Calculated properties

According to r²SCAN, Ir$_2$B$_3$ in C2/m (+0.75% strain applied along the [001] axis) has a lattice constant a of 10.42 Å, a unit-cell parameter b of 3.152 Å, a c-axis length of 6.188 Å, a density of 13.63 g/cc, a mean nearest-neighbour distance of 2.008 Å and a min. B–1NN distance of 1.805 Å.
According to r²SCAN, La$_2$AgZnSb$_4$ in P$\bar{4}$m2 ((001)-plane biaxial strain: -3%) has an average DOS within approximately ±0.2 eV of the Fermi level of 0.206 states/eV per atom, a strain energy per atom of 17.85 meV/atom and a mean in-plane stress (negative in compression) of -3.703 GPa.
At the LDA level, AgAlTe$_2$ in I$\bar{4}$2d (+3% strain applied along the [100] axis) (remark: doubtful) shows a static relative permittivity of 11.
According to PBEsol, cubic Laves phase SrRh$_2$ has an average DOS within approximately ±0.2 eV of the Fermi level of 1.149 states/eV per atom.
At the PBE level, VSn$_2$ in P6$_4$22 (+3.6% strain applied along the [0001] axis) shows a net spin moment of 0.3 μB per atom.
At the PBEsol level, ordered In$_{0.75}$Al$_{0.25}$N in P3m1 shows a single-crystal elastic constant C33 of 274.5 GPa, a single-crystal elastic constant C44 of 52.28 GPa, a ν$_{VRH}$ of 0.318, a Vickers hardness (empirical model) of 9.245 GPa, a longitudinal sound velocity v$_l$ (polycrystalline) of 6.062 km/s and a v$_t$ (polycrystal) of 3.130 km/s.
At the PET-OMat-S (machine-learned potential) level, Au$_6$STeCl$_2$ in C2 shows a mean atomic volume of 24 A^3/atom.
At the PBE level, ordered W$_{0.5}$Mo$_{0.5}$O$_3$ in Pmm2 (+2.4% biaxial strain parallel to (001), zero out-of-plane strain) shows a mean in-plane stress (negative in compression) of 10.68 GPa.
At the PBE level, Rb4Cd2CS2 in P4/mmm shows an average DOS within approximately ±0.2 eV of the Fermi level of 0.675 states/eV per atom.
At the PBE level, Cs2MoCl3Br3 in R3m shows a net spin moment of 0.2 μB per atom.
At the r²SCAN level, MoW$_2$O$_9$ in Cmmm shows a mean atomic volume of 15 A^3/atom.
According to PBE, PbGe$_3$Si$_2$N$_8$ in Pm (-2.4% strain applied along the [010] axis) has an electron effective mass m* of 0.34 m_e.
At the PET-OMAD-S (machine-learned potential) level, Sc$_2$Ru$_2$GeSi in Pmn2$_1$ (remark: without LO-TO splitting) shows a top zone-centre optical mode of 367 cm^-1.
At the TPSS level, ordered Mg$_{0.5}$Zn$_{0.5}$O in Cm (-1.2% strain applied along the [010] axis) shows a calculated band gap of 1.9 eV. As measured, Mg0.5Zn0.5O (alloy) has a band gap of 4.5 eV (film, metastable solid solution).
At the revPBE level, BaSrTi2O6 in Amm2 shows a mean atomic volume of 13 A^3/atom.
According to r²SCAN, CaMnO$_3$ in P6$_3$/mmc (remark: not the ground state) has a net spin moment of 0.6 μB per atom.
At the WC level, ordered Mg$_{0.125}$Zn$_{0.875}$O in Pm (-1.5% strain applied along the [001] axis) shows an electron effective mass m* of 0.17 m_e.
According to r²SCAN, a sheet of PtZrTiS6 has an electron effective mass m* of 1.26 m_e.
At the MACE-MPA-0 (machine-learned potential) level, LiAg$_3$Al$_4$O$_8$ in C2 shows a mean atomic volume of 13 A^3/atom.
According to PET-MAD-S 1.6 (machine-learned potential), In$_3$Al$_3$N$_2$Sb$_4$ in P3m1 has a Hill-averaged shear modulus G$_H$ of 21.84 GPa, a VRH Young's modulus of 58.31 GPa, a single-crystal elastic constant C11 of 85.09 GPa, a single-crystal elastic constant C12 of 44.19 GPa, a single-crystal elastic constant C13 of 38.71 GPa and a single-crystal elastic constant C33 of 121.8 GPa.
At the PBE level, In$_3$V$_3$N$_8$ in P$\bar{6}$ (-2.4% biaxial strain parallel to (0001), zero out-of-plane strain) shows a mean nearest-neighbour distance of 1.846 Å, a min. V–1NN distance of 1.723 Å and a longest V–X distance (X = first-shell neighbor) of 1.862 Å.
At the MACE-MPA-0 (machine-learned potential) level, ZrS$_2$ in I$\bar{4}$2d shows a single-crystal elastic constant C44 of 8.67 GPa, a ν$_{VRH}$ of 0.251, a longitudinal sound velocity v$_l$ (polycrystalline) of 2.929 km/s, a v$_t$ (polycrystal) of 1.690 km/s and an elastic-constant Debye temperature T$_D$ of 178.3 K.
At the GFN1-xTB (tight binding) level, SnGe3C4 in Pm shows a mean atomic volume of 13 A^3/atom.
According to PBE, ScBa$_2$Cu$_3$O$_7$ in Pmmm (under 8 GPa pressure) has a mean atomic volume of 12 A^3/atom.